DFT results

Calculations on C15 LaRu2 with PBE yield a formation energy of -0.09 eV/atom.
With PBE, we obtain for TaPt3 (No. 11) a formation energy of -0.72 eV/atom.